Calculated properties

transition-state theory on rev-vdW-DF2//r2SCAN+rVV10 gives the reaction PhPO3H2 → C6H6O3P* + H* (by O-H scission; PhPO3H2 = phenylphosphonic acid) on amorphous Al2O3 film surface with an areal OH density of 7.2/nm² (1.11 nm² periodic slab, gas held at 10 Pa) (remark: this method missed its lab check on sticking probabilities; a lower path may exist; includes a surface proton's move; one patch of a glass that a learned potential made; other bonds change too; the product can fall back, so it assumes a further step that takes 1 s; the slab has a lower form; with estimated vibrations) a base-10 logarithm of the per-site net rate in s⁻¹ at 150 °C, assuming no competing reactions of -0.7, a base-10 logarithm of the per-site net rate in s⁻¹ at 250 °C, assuming no competing reactions of -0.3, a base-10 logarithm of the per-site net rate in s⁻¹ at 350 °C, assuming no competing reactions of -0.1 and a base-10 logarithm of the per-site net rate in s⁻¹ at 450 °C, assuming no competing reactions of -0.4.
PBEsol on HSE06 geometries gives Tc(i) in silicon-I (charge -1, spin 1, about Td symmetry, nucleus: Si with 4 Si at 2.31 to 2.38 Å and 1 Tc at 2.46 Å, 2.46 Å from the atom with the most spin, mean of 4 alike) (remark: sensitive to the k-mesh) an atomic spin population (Voronoi partitioning) of 0.124 electrons.
RPBE on r2SCAN geometries predicts that the recoil ejection of N from the surface of rearranged form of bare β-Si3N4(0001) (kick 25° from the outward normal at a random open azimuth to the N atom, which has 2 N-Si bonds to the surface and is outermost, 1.50 nm² cell at 0 K) (remark: not checked against measurements) has an E_removal (neutral N to infinite separation, unrelaxed) of 7.21 eV.
HSE06-D3(BJ)//r2SCAN+rVV10 predicts that the reaction O-H* + HfCl4 → O-HfCl3* + HCl at a full inhibitor layer of acetic acid (bound by AcOH + OH* → C2H3O2* + H2O; 5.6 per nm²), less one molecule per cell, on Cu2O(100) with bridging OH at an areal density of 5.6/nm², standing in for copper's native oxide (simulation cell cross-section 1.43 nm²) (remark: not checked against measurements) has a ΔE_rxn (separated reactants → separated products) of -1.17 eV.